HoCoC (P42/mmc); r²SCAN; nearest-neighbour bond length d(Co–C): 1.81 Å; nearest-neighbour bond length d(Ho–C): 2.49 Å
ullmannite-type BiIrTe, at 300 K; r²SCAN; median free path of the heat carriers: 110 nm; median phonon group velocity (heat-carrying modes): 2.1 km s⁻¹; median relaxation time of heat-carrying phonons: 44 ps
AgSbSeS (R3m); r2SCAN+rVV10 (remark: without LO-TO splitting); highest phonon wavenumber at q = 0 (without LO–TO splitting): 237 1/cm
Ba4CaCu2O6(CO3) (Amm2); r²SCAN (remark: Its Cu is formally divalent, but has no moment here. Opposed spins weren't tried, and may lie lower and have a far wider gap, so this state and its values may be false); calculated E_gap: 0.57 eV
Ba3AlS4Br (Pnma); r2SCAN+rVV10; specific heat at constant volume at 298 K: 0.321 kJ/(kg K)
ordered Hg0.5Cd0.25Zn0.25S (I-42m); r²SCAN; largest squared electromechanical coupling factor for thickness-shear vibration: 7.3 %; maximum e_31,f: 0.59 C/m2; maximum harvesting FOM (e_31,f)²/(ε_0ε_r): 2.6 GPa
anti-Ruddlesden–Popper Ba4As2O (I4/mmm); r2SCAN+rVV10; per cent change in a-axis length for a unit-cell volume change of 1 per cent: 0.32; linear strain along c (%) per 1% increase in volume: 0.36
BaSrBiSbO6 (R3); r²SCAN; ω_LO,max: 681 1/cm
CsCoF3 (C2/m); r2SCAN+U and HSE06; ω_LO,max: 474 1/cm
GdPS (Pnma), at 600 K; r²SCAN; median free path of the heat carriers: 17 nm; median phonon group velocity (heat-carrying modes): 2.5 km s⁻¹; median relaxation time of heat-carrying phonons: 6.7 ps
pentacopper silicide (Cmmm); r²SCAN; rms displacement of Cu along the a axis at 298 K: 0.083 Å; b-axis RMS displacement of Cu at 298 K: 0.085 Å; rms displacement of Cu along c at 298 K: 0.082 Å; rms displacement of Si along the a axis at 298 K: 0.079 Å; b-axis RMS displacement of Si at 298 K: 0.086 Å; rms displacement of Si along c at 298 K: 0.082 Å
Ag3NbTe2Se2 (Cmm2), at 600 K; r2SCAN+rVV10; 50% quantile of the κ_L-weighted phonon frequency distribution: 18 1/cm; 90% quantile of the κ_L-weighted phonon frequency distribution: 47 1/cm